DFT results

crystal & space group & case & method & remark & result \\
\hline
amorphous In-Ga-Zn oxide (In:Ga:Zn = 1:1:4) & - & Zn atom (bonded to 4 O; 3.85 Å from the defect) at interstitial H (charge +1; as a hydroxyl; nearest metals Zn at 2.5 Å, Zn at 2.5 Å, Zn at 2.6 Å, Zn at 2.7 Å and Ga at 3.2 Å) & LAK on r2SCAN geometries & such values missed their lab check; a learned potential made the glass & quadrupole coupling C_Q of ⁶⁷Zn 20.0 MHz \\
SiCl2F2* on Si-terminated CoSi2(111) & - & - & rev-vdW-DF2 & this method missed its lab check on binding energies & harmonic free energy of adsorption at 10 Pa (200 °C) 0.89 eV; harmonic free energy of adsorption at 10 Pa (300 °C) 1.12 eV; harmonic free energy of adsorption at 10 Pa (400 °C) 1.35 eV \\
regular Si-Si bond with added F near the interface of Si4O5N2 on Si(001) & - & Si side of interface 1, d = 1.0 Å & r2SCAN & one site in one model; the defect moves or rebonds away from this site; not checked against measurements & binding energy (positive if bound) relative to a free F atom (charge 0 before and after) 4.18 eV; binding energy (positive if bound) relative to a free F atom (Fermi level at the CBM of Si) 4.18 eV \\
InGaZnO4 & P2/m & N on O's site next to a vacancy of O, with its cations ordered, on the O site with 2 Ga + 2 Zn neighbours at a mean 2.03 Å and the O site with 3 In + 1 Zn neighbours at a mean 2.12 Å, net spin 0 μB at charge +3 and 1 μB at charge +2 & DD-r2SCAN & one charge is never the lowest (negative U); the pair isn't bound at some charges & transition level above valence band (+3/+2) 0.96 eV; transition level below conduction band (+3/+2) 3.12 eV \\